Calculated properties

Within r2SCAN+rVV10, the reaction Ru(EtCp)2 → C14H17Ru* + H* (by C-H scission; Ru(EtCp)2 = bis(ethylcyclopentadienyl)ruthenium) at a full inhibitor layer of benzenethiol (bound by PhSH → C6H5* + S* + ½ H2; 1.9 per nm²) on clean Ru(0001) (lateral cell area: 1.57 nm²) (remark: an unconfirmed saddle; the inhibitors move aside, over an unknown barrier) is found to have a d(C–H) of the reacting pair at the TS of 1.58 angstrom, a d(H–Ru) of the reacting pair at the TS of 1.78 angstrom and a d(C–Ru) of the reacting pair at the TS of 2.07 angstrom.
The reaction Hf(MeCp)2Me(OMe) → C14H19HfO* + H* (by C-H scission; Hf(MeCp)2Me(OMe) = methoxo(methyl)bis(methylcyclopentadienyl)hafnium) at a full inhibitor layer of pyridine (bound by pyridine → C5H4N* + ½ H2; 4.7 per nm²), less one molecule per cell, on bare W(110) (1.48 nm² cell) was studied in r2SCAN+rVV10 (remark: the reference layer relaxed to a lower form), where its d(C–H) of the reacting pair at the TS equals 1.69 angstrom, its d(H–W) of the reacting pair at the TS equals 2.79 angstrom and its d(C–W) of the reacting pair at the TS equals 2.72 angstrom.